Computed values

According to HSE06 hybrid DFT, CoNiW$_2$Sb$_4$ (space group P$\bar{3}$m1) has a lowest optical phonon at the zone centre (negative if imaginary) of 79.99 cm⁻¹. At the r2SCAN meta-GGA level, Nb$_6$Cr (space group C2/m) (+0.5% [100] uniaxial strain) shows a lowest optical phonon at the zone centre (negative if imaginary) of 90.97 cm⁻¹. According to PET-MAD-S 1.6 (machine-learned potential), FrKI$_2$ (space group R$\bar{3}$m) has a lowest optical phonon at the zone centre (negative if imaginary) of 32.65 cm⁻¹. At the DFT (PBEsol) level, TaCu$_5$Al$_4$ (space group P4/mmm) shows a lowest optical phonon at the zone centre (negative if imaginary) of 69.29 cm⁻¹.